Zn3PtBa(100) surface (space group I4mm), 4.4 Å thin film by DFT (r2SCAN) (remark: doubtful: the cells may differ in a second way, such as a distortion that only some of them made, so their differences needn't come from the stated change) -> electronic density of states near the Fermi level (within about 0.2 eV) 0.510 states/eV per atom
KAt(001) surface (space group Fm-3m), 14.4 Å thin film by WC -> electron affinity (EA) 2.4 eV
ordered Sr0.5Ca2.5Mg2 (space group P4/mmm), hafnium at the calcium position (site 2 of 3), site fraction 1/20 by DFT (r2SCAN) -> electronic density of states near the Fermi level (within about 0.4 eV) 0.892 states/eV per atom
AuPd8(100) surface (space group I4/mmm), 8.3 Å thin film by DFT (r2SCAN) -> mean NN distance 2.702 Å, film thickness t from the outermost nuclear positions 6.808 Å, minimum interatomic distance 2.696 Å
tsumgallite (HGaO2), (010) facet, 5.9 Å thin film by r2SCAN+D3(BJ) -> calculated smallest direct gap 3.609 eV [measured: HGaO2 (α, Pnma): optical gap 5.27 eV (direct allowed transition, sol-gel dip-coated film on quartz, UV-VIS absorption)]
corundum-type In2O3 (space group R-3c) by DD-r2SCANH -> calculated largest E_g near the Fermi energy 3.689 eV, calculated gap between the highest occupied and lowest unoccupied levels 3.689 eV [measured: optical gap 3.7 eV (corundum (α))]
Pt2TiZrSi2(11-20) surface (space group R3m), 8.4 Å thin film by hybrid DFT (HSE06) (remark: doubtful: it includes the strain energy of another functional's geometry) -> surface energy σ 2.2 J/m2
PdBa6N (space group C2/m), lead at the palladium position, dopant: Pb, 25% by BEEF-vdW -> electronic density of states near the Fermi level (within about 0.4 eV) 1.076 states/eV per atom
ordered Ba0.5Sr0.5Te(10-10) surface (space group R-3m), 8.3 Å thin film by HSE03 -> calculated smallest direct gap 1.263 eV
CuPdHf2 (space group P4/mmm), molybdenum at the hafnium position, site fraction 1/16 by DFT (r2SCAN) -> electronic density of states near the Fermi level (within about 0.4 eV) 0.762 states/eV per atom
B2PSb(11-20) surface (space group R3m), 5.2 Å thin film by rev-vdW-DF2 (remark: doubtful: it includes the strain energy of another functional's geometry) -> surface energy σ 1.3 J/m2
CaV2O6 (space group C2/c), (010) surface, 9.8 Å film by hybrid DFT (HSE06) -> ionization energy 8.9 eV